DFT results

an O vacancy with added N near the interface of amorphous HfO2 on amorphous SiO2, 5.5 Å into the amorphous HfO2 from interface 1 by HSE06 (remark: one site in one model; a metastable level; this method missed its lab check) -> Fermi level above the amorphous HfO2 VBM at which charge states +1 and 0 have equal formation energy 1.95 eV